According to a collision-limit estimate on ωB97M(2)//PBE0-D3(BJ), the gas-phase reaction Hf(SiH3)(OMe)3 → Hf(SiH3)(OMe)2 + OMe (remark: not checked against measurements) has a log10 k∞ (s⁻¹), upper bound, 200 °C of -38.5, a log10 k∞ (s⁻¹), upper bound, 300 °C of -28.3 and a log10 k∞ (s⁻¹), upper bound, 400 °C of -21.1.
According to a collision-limit estimate on r2SCAN-D4//PBE0-D3(BJ), the gas-phase reaction Ta(NtBu)(OiPr)3 → Ta(NtBu)(OiPr)2 + OiPr (remark: not checked against measurements) has a log10 k∞ (s⁻¹), upper bound, 200 °C of -29.8, a log10 k∞ (s⁻¹), upper bound, 300 °C of -20.7 and a log10 k∞ (s⁻¹), upper bound, 400 °C of -14.4.